{"formula": "amorphous Ga-Zn-O with Ga:Zn = 2:1", "case": "O atom (neighbours Ga at 1.92 Å (which has 4 O), Ga at 2.00 Å (4 O), Ga at 2.05 Å (5 O), Zn at 2.20 Å (4 O); 2.88 Å from the defect) at an O vacancy (charge +1; the missing O was bonded to 3 Ga; nearest metals Ga at 1.6 Å, Ga at 2.1 Å, Ga at 2.2 Å, Ga at 3.1 Å and Zn at 3.3 Å)", "xc": "DFT (r2SCAN)", "remark": "not checked against measurements; a learned potential made the glass; this form is never the stable one in HSE06", "¹⁷O isotropic hyperfine coupling constant [MHz]": -31.2, "¹⁷O hyperfine coupling A_xx (smallest-magnitude principal value) [MHz]": -21.7, "oxygen-17 principal hyperfine parameter A of intermediate magnitude [MHz]": -21.8, "¹⁷O hyperfine tensor eigenvalue of greatest magnitude [MHz]": -50.1}
{"formula": "gas-phase oxygen transfer NbCp(CO)3 + N2O → NbOCp(CO)3 + N2", "xc": "PBE0-D3(BJ)//ωB97X-D3(BJ)", "remark": "the same calculation in ωB97M-V missed its lab check on activation energies; a far lower saddle may exist", "activation enthalpy at 298 K relative to the separated reactants on the singlet surface [kJ/mol]": 0.5}
{"formula": "wurtzite GaN with 25% Zn and 25% Ge on the cation sublattice", "case": "zero stress, one Ga₂₄Zn₁₂Ge₁₂N₄₈ SQS supercell, coherent switching path through the planar layered-hexagonal structure", "xc": "DFT-PBEsol", "remark": "the same calculation in r2SCAN+rVV10 missed its lab check; real films switch at far lower fields", "intrinsic switching field from the maximum slope of the energy path, forward [MV/cm]": 38.2, "intrinsic coercive field from the maximum slope of the switching path, backward [MV/cm]": 36.9}
{"formula": "CH₃CH₂OH* dissociation to CH₃CHOH* + H* on C₆H₆/Mo(110) with 1.7 C₆H₆ species/nm²", "case": "surface cell area 1.75 nm²", "xc": "harmonic transition-state theory on rev-vdW-DF2", "remark": "this method missed its lab check on clean surfaces' barriers", "log10 of the rate constant of the forward reaction in s⁻¹ at 200 °C": 7.6, "log10 of the rate constant of the forward reaction in s⁻¹ at 300 °C": 8.5, "log10 of the rate constant of the forward reaction in s⁻¹ at 400 °C": 9.1, "log10 of the reverse rate coefficient in s⁻¹ per surface site at 300 °C, for unit coverages of the reacting species": 4.2}
{"formula": "β-ZrF4(100)", "case": "ligand transfer F* + Al(CH3)2(OCH3) → OCH3* + AlF(CH3)2, which hands OCH3 to a top Zr atom (originally bonded to 6 F), 1.54 nm² cell", "xc": "rev-vdW-DF2//r²SCAN+rVV10", "remark": "not checked against measurements", "energy of the most strongly bound state found relative to the separated reactants [eV]": -2.34, "reaction energy from the strongest-bound state located to the separated products [eV]": 1.69}
{"formula": "initially bare monoclinic ZrO2(-111), then modified (O replaced by 2 F: 0.8 per nm²)", "case": "recoil ejection of F from the surface, kick along the outward normal to the F atom, which has 2 F-Zr bonds to the surface and lies 0.18 Å below the highest atom, 1.33 nm² cell at 0 K", "xc": "HSE06 on r²SCAN geometries", "remark": "not checked against measurements", "ΔE for removal of neutral F to infinity (all atoms frozen) [eV]": 7.01}
{"formula": "polar o-Hf₀.₅Zr₀.₅O₂ with 6.25% of the cations replaced by Mg and 3.12% of the O sites left vacant as compensation", "case": "(111) film, -2% biaxial strain, one Hf₁₅Zr₁₅Mg₂O₆₂ SQS", "xc": "DFT (r2SCAN)", "remark": "not checked against measurements", "unit-cell edge length a [Å]": 5.204, "lattice constant b [Å]": 5.032, "lattice parameter c [Å]": 5.052}
{"formula": "AlH(CH₃)₂* dissociation to Al(CH₃)₂* and H* on the Al/Ir-terminated IrAl(110) surface at a preadsorbed CH₃ coverage of 7.8 nm⁻²", "case": "surface cell area 1.02 nm²", "xc": "harmonic transition-state theory on optB88-vdW//rev-vdW-DF2", "remark": "the same calculation in rev-vdW-DF2 missed its lab check on clean surfaces' barriers; an adsorbed state may be short-lived; the surface itself rearranges; the layer rearranges into a higher form than its reference, and a lower one may exist", "log10 of the rate constant of the forward reaction in s⁻¹ at 200 °C": -1.0, "log10 of the rate constant of the forward reaction in s⁻¹ at 300 °C": 1.1, "log10 of the rate constant of the forward reaction in s⁻¹ at 400 °C": 2.5, "log10 of the reverse rate coefficient in s⁻¹ per surface site at 300 °C, for unit coverages of the reacting species": 1.1}
{"formula": "amorphous In-Ga-Zn oxide (In:Ga:Zn = 4:1:1)", "case": "O atom (neighbours Zn at 2.02 Å (which has 4 O), In at 2.08 Å (5 O), In at 2.09 Å (6 O); 2.38 Å from the defect) at interstitial H (charge -1; as H on metal; nearest metals In at 1.8 Å, Zn at 2.0 Å, In at 2.6 Å, Ga at 3.0 Å and Ga at 3.2 Å)", "xc": "DFT (r2SCAN)", "remark": "not checked against measurements; a learned potential made the glass; usually not the lowest form at this charge; without the cell's charged background, about 0.2 eV higher per unit of positive charge; with the core hole its sign may differ", "O 1s BE shift (initial state only) vs. mean O BE of the defect-free film [eV]": -0.63, "ΔE_B(O 1s, initial state) with respect to the same site in the defect-free cell [eV]": -0.30}
{"formula": "gaseous MoO2", "case": "name: molybdenum dioxide", "xc": "binary-encounter-Bethe (BEB) theory on G0W0 levels//ωB97X-D3(BJ)", "remark": "not checked against measurements", "electron-impact total ionization cross section (TICS) at 10 eV [Å²]": 0.172, "electron-impact total ionization cross section (TICS) at 12 eV [Å²]": 0.518, "electron-impact total ionization cross section (TICS) at 15 eV [Å²]": 1.58, "electron-impact total ionization cross section (TICS) at 20 eV [Å²]": 3.45, "electron-impact total ionization cross section (TICS) at 30 eV [Å²]": 5.82, "electron-impact total ionization cross section (TICS) at 50 eV [Å²]": 7.85}
{"formula": "initially bare Ir(100), after adsorbing 6.8 F per nm²", "case": "1.18 nm² cell", "xc": "r²SCAN+rVV10", "remark": "this method missed its lab check on level shifts", "Φ [eV]": 6.29, "ΔΦ relative to the unmodified surface [eV]": 0.56}
{"formula": "zinc indium gallium oxide ZnInGaO₄", "sg": "No. 160", "case": "Fe(In), modeled as ordered, net defect charge +1 e, N↑ − N↓ = 4", "xc": "hybrid DFT (HSE06)", "remark": "its small supercell probably lowers the symmetry", "interatomic distance r(Fe–O) to the 5th closest O atom [Å]": 2.11, "spring constant along the line from iron to the 5th closest oxygen atom [eV/Å²]": 0.3, "interatomic distance r(Fe–O) to the 6th closest O atom [Å]": 2.15, "spring constant along the line from iron to the 6th closest oxygen atom [eV/Å²]": -0.3}